DFT results

NaAgGa2S4 (I-4), neutral S-on-Ag antisite, 32-atom cell / DFT-PBEsol / net spin moment of the cell 0.999 μB / largest spin moment on one atom 0.348 μB
Ba4Sr8Mg3In (I4mm, #107) / PET-OMat-S (machine-learned potential) / transverse speed of sound in a polycrystal 1.600 km/s / elastic Debye temperature 145.1 K
BaCuSn3 (100) (I4mm, #107), 7.3-Å-thick slab / DFT-r2SCAN (remark: doubtful) / density of states within about 0.2 eV of the Fermi level 0.483 states/eV per atom
CuInS2, (010) slab, slab thickness of about 8 Å, indexed in the ordered cell, S atoms nearest the surface replaced with O / DFT-PBEsol / electron affinity 4.41 eV
Sr4MgZnSb3As (Cm) / DFT-r2SCAN / formation energy -1.10 eV per atom
CdZn2O3 (I-4m2, #119), Ga substitutional on Zn, 1 in every 10 substituted / DFT-HSE06 / calculated widest gap near the Fermi level 1.462 eV / calculated gap between filled and empty levels 0.000 eV
LaAuO3 (P21/m), (100) surface, 7.6 Å film / DFT-HSE06 / ionization potential 5.18 eV
ScTe4 (101) (P4/mcc, #124), 9.7-Å-thick slab / DFT-r2SCAN / mean distance to the nearest neighbour 2.810 Å / distance between the film's outermost nuclei 10.74 Å / shortest distance between two atoms 2.731 Å
Pt2Ni3CuAl6 (Amm2, #38) / DFT-r2SCAN / density of states within about 0.4 eV of the Fermi level 0.305 states/eV per atom
PtPd8As2 (C2/m), (110) surface, 11.5 Å film / r²SCAN+SOC / work function 4.68 eV
V4N (Pm-3m, #221) / PET-OMAD-S (machine-learned potential) / longitudinal speed of sound in a polycrystal 7.001 km/s / transverse speed of sound in a polycrystal 2.987 km/s / elastic Debye temperature 443.3 K
SmTl (Pm-3m, #221), neutral Sm monovacancy, calculated in a cell of 32 atoms / DFT-PBEsol / mean outward shift of the defect site's first shell of neighbours -0.190 Å / largest shift of a host atom 0.190 Å
Sc5Al3 (I4/mmm), (100) surface, 10.9 Å film / DFT (LDA) (remark: doubtful: it includes the strain energy of another functional's geometry) / surface energy 1.45 J/m²
Y3NiCu2Al3 (10-10) (P-62m, #189), 6.0-Å-thick slab / DFT (LDA) (remark: doubtful) / density of states within about 0.2 eV of the Fermi level 0.932 states/eV per atom
TbB6 (111) (Pm-3m, #221), 9.4-Å-thick slab / optPBE-vdW (remark: doubtful: it includes the strain energy of another functional's geometry) / surface energy 1.55 J/m²
Ir2NiCu2Al5 (Amm2), (010) surface, 4.2 Å film / DFT-r2SCAN / density of states within about 0.2 eV of the Fermi level 0.465 states/eV per atom
Hf4InGaN2 (P-6m2, #187), C substitutional on N, 1 in every 8 substituted / MGGAC / density of states within about 0.4 eV of the Fermi level 0.311 states/eV per atom
InGa3Sb4 (Pmm2), neutral In-on-Ga antisite (site 1 of 2), 32-atom cell, from the pure elements / DFT-r2SCAN / formation energy 0.09 eV
KSO4 (P-1, #2), P substitutional on O (site 4 of 4), 1 in every 16 substituted / DFT-HSE06 / calculated widest gap near the Fermi level 2.781 eV / calculated gap between filled and empty levels 2.781 eV / net spin moment of the cell 1 μB / largest spin moment on one atom 0.204 μB
FePt2Ni (I-4m2, #119) / PET-OMat-S (machine-learned potential) / shear modulus (Hill average) 92.38 GPa / Young's modulus (Hill average) 240.8 GPa / elastic constant C11 269.5 GPa / elastic constant C12 178.0 GPa / elastic constant C13 158.0 GPa / elastic constant C33 313.2 GPa
Pt2S2SeTe (P2/m, #10), neutral S antisite on the Se site, 24-atom supercell, referenced to the pure elements / DFT-HSE06 (remark: doubtful: it includes the strain energy of another functional's geometry) / formation energy 0.14 eV
Ca2MnN3 (001) (P-1, #2), 11.5-Å-thick slab / DFT-r2SCAN / surface energy 1.10 J/m²
SrIrCoB2 (I-4m2), (100) surface, 7.5 Å film / HSE12s / work function 3.87 eV
Bi3Sb3Se2Te7 (Cm), S substituting for Se (next to 1 Bi and 2 Sb), 1 in 6 / evGW0@PBEsol / calculated widest gap near the Fermi level 0.701 eV / calculated gap between filled and empty levels 0.701 eV